Computed values

compound; space group; theory; remark; net magnetic moment μ [μ_B/atom]
Cd2GeS4; I-42m; hybrid DFT (HSE06); -; 0.00
Cs2NaCrCl6; Fm-3m; hybrid DFT (HSE06); the magnetic order is undecided; 0.00
half-Heusler ZrCoBi; -; r2SCAN+rVV10; -; 0.00
α-Bi2O2(SeO3); Aem2; hybrid DFT (HSE06); -; 0.00
Li7In2; P-3m1; DFT (r2SCAN); -; 0.00
Fe11TiO16; Pnnm; r2SCAN+U; -; 0.36
Bi6WO12; R-3; DFT (r2SCAN); -; 0.00
polar Dion–Jacobson phase CsNdNb2O7; -; HSEsol; 4f moments left out; 0.00
PrIrIn2; Cmcm; DFT (r2SCAN); 4f moments left out; 0.00
Cd3BeS4; I-42m; DFT (r2SCAN); -; 0.00
Ho2Ir2Al; Immm; DFT (r2SCAN); 4f moments left out; 0.00
AlSbO4; Cmmm; DFT (r2SCAN); -; 0.00